First-principles data

Calculations on the reaction Zr* + N2H4(g) → Zr(N2H4)* at a top Zr atom (originally bonded to 6 F; already out on the surface, 6.4 Å from its lattice site) on fluorinated monoclinic ZrO2(-111) surface at a F coverage of 18.0 nm⁻² (rebuilt surface geometry, in-plane cell area 1.33 nm²) with r2SCAN+rVV10 (remark: not checked against measurements; a state may be metastable; includes a rearrangement of the surface; the surface has many rebuilt forms, and lower ones may exist; the surface is metastable, as it has a lower form) yield a ΔE_rxn for the ligand-uptake step of -1.57 eV.
With ωB97M-V//r2SCAN+rVV10, we obtain for the reaction AlCl3(CO)* + CO(g) → AlCl3(CO)2* at a top Al atom (originally bonded to 3 O) on uncovered amorphous Al2O3 surface (surface area of 1.11 nm² per cell) (remark: not checked against measurements; a state may be metastable; one patch of a glass that a learned potential made) a ΔE_rxn for the ligand-uptake step of 0.47 eV.
Calculations on the reaction In(dmae)* + F* + Hdmae(g) → In(dmae)2* + HF(g) (dmae = 2-dimethylaminoethoxide) at a top In atom (originally bonded to 3 O and 3 F) on surface-fluorinated bixbyite In2O3(111) (F coverage: 3.4 atoms/nm²) (surface area of 1.78 nm² per cell) with rev-vdW-DF2//r2SCAN+rVV10 (remark: not checked against measurements; a state may be metastable; crowded by its periodic images) yield a ΔE_rxn for the ligand-uptake step of -0.04 eV.
With ωB97M-V//r2SCAN+rVV10, we obtain for the reaction Cu* + TMEDA(g) → Cu(TMEDA)* (TMEDA = tetramethylethylenediamine) at a top Cu atom (originally bonded to 3 Cl) on CuCl(110) (1.60 nm² cell) (remark: not checked against measurements; the whole slab distorted, so it may not be the real surface) a ΔE_rxn for the ligand-uptake step of -1.14 eV.
Calculations on the reaction Hf(Me2amd)* + F* + H(Me2amd)(g) → Hf(Me2amd)2* + HF(g) (Me2amd = N,N'-dimethylacetamidinate) at a top Hf atom (originally bonded to 6 F) on amorphous HfF4 (1.39 nm² cell) with RPBE//r2SCAN+rVV10 (remark: not checked against measurements; a state may be metastable; one site of one small amorphous model) yield a ΔE_rxn for the ligand-uptake step of 2.27 eV.
With RPBE//r2SCAN+rVV10, we obtain for the reaction Sc* + F* + CH3COOH(g) → Sc(CH3COO)* + HF(g) at a top Sc atom (originally bonded to 5 F) on ScF3(100) at its fivefold site (1.62 nm² cell) (remark: not checked against measurements; includes a rearrangement of the surface) a ΔE_rxn for the ligand-uptake step of -0.24 eV.
With RPBE//r2SCAN+rVV10, we obtain for the reaction Al(acnac)* + F* + Hacnac(g) → Al(acnac)2* + HF(g) (acnac = 4-iminopent-2-en-2-olate) at the added Al atom (originally bonded to 5 F) on α-AlF3(01-12) with one extra AlF3 formula unit (surface area of 1.92 nm² per cell) (remark: not checked against measurements; a state may be metastable) a ΔE_rxn for the ligand-uptake step of -0.06 eV.
With rev-vdW-DF2//r2SCAN+rVV10, we obtain for the reaction Ga* + F* + H2O(g) → Ga(OH)* + HF(g) at a top Ga atom (originally bonded to 5 F) on GaF3(01-12) (5-fold-coordinated site) (surface area of 2.01 nm² per cell) (remark: not checked against measurements) a ΔE_rxn for the ligand-uptake step of -0.33 eV.